DFT results

monoclinic HfO2 (space group P21/c), In on Hf's site next to S on O's site by DFT-HSE06 (remark: In_Hf–S_O(+5) can rearrange into a lower defect; In_Hf–S_O(+5) may not be converged; a level of In_Hf–S_O may be missing) -> μ_spin(q = +5) 0 μ_B